Within r2SCAN+DMFT at 600 K with a fixed double counting, C₄Nb₅Ti (space group R3̄m) (double counting: fixed, bands: r2scan, kelvin: 600) is found to have a spectral weight on magnetic ions normalised to the total at the poorer edge of the DMFT energy gap, assigned 0 if there is no gap or a broad band sets it of 0.00 %.

CoGaMn (space group I4mm) was studied in PBEsol+DMFT at 600 K with a fixed double counting, where its spectral weight on magnetic ions normalised to the total at the poorer edge of the DMFT energy gap, assigned 0 if there is no gap or a broad band sets it equals 0.00 % and its DMFT lasting moment m averaged over the Mn sites equals 3.27 μB.

BFe₂Ni (space group Pnma) was studied in PBEsol+DMFT at 600 K with a fixed double counting, where its spectral weight on magnetic ions normalised to the total at the poorer edge of the DMFT energy gap, assigned 0 if there is no gap or a broad band sets it equals 0.00 %.

L10 CrPt was studied in PBEsol+DMFT at 600 K with a fixed double counting, where its spectral weight on magnetic ions normalised to the total at the poorer edge of the DMFT energy gap, assigned 0 if there is no gap or a broad band sets it equals 0.00 %.